Computed values

amorphous Ga2O3, Ga atom (bonded to 5 O; 3.96 Å from the defect) at interstitial H (charge +1; as a hydroxyl; nearest metals Ga at 2.3 Å, Ga at 2.4 Å, Ga at 2.4 Å, Ga at 2.8 Å and Ga at 3.0 Å) | r²SCAN (remark: such values missed their lab check; a learned potential made the glass; the sign means little, as η is near 1) | quadrupole coupling C_Q of ⁷¹Ga: 9.6 MHz | field-gradient asymmetry η: 0.93
InGaZnO4 (amorphous, low density, 5.53 g/cm³), Ga atom (bonded to 4 O at 1.84 to 1.89 Å), non-defective cell, melt-quench realization 4 | r²SCAN (remark: such values missed their lab check; a learned potential made the glass) | quadrupole coupling C_Q of ⁷¹Ga: 14.6 MHz | field-gradient asymmetry η: 0.14